Simulation summary

| formula | space group | theory | calculated band gap [eV] | experiment |
|---|---|---|---|---|
| MgNb₂Ir₂Zn₃ | I4̄2d, tetragonal | HSE06 | 0.79 | - |
| HfNF | Pmmn | HSE06 | 3.47 | - |
| K₃PdH₃ | P4₂/mnm, tetragonal | HSE06 | 2.49 | - |
| Na₃LuY₂(P₂S₆)₃ | P1̄, triclinic | DD-r²SCANH with spin-orbit coupling | 4.14 | - |
| In₁₅IrMo₈O₄₈ | Cmm2, orthorhombic | r²SCANh | 0.94 | - |
| GeTa2O6 | Cc | an optimally tuned hybrid with spin-orbit coupling | 3.90 | - |
| Ca₂LaZn₂Si₂O₈(AsO₄) | I4₁/acd, tetragonal | HSE06 | 4.68 | - |
| corundum-type In2O3 | R-3c | G0W0 with spin-orbit coupling | 2.99 | optical gap 3.7 eV (corundum (α)) |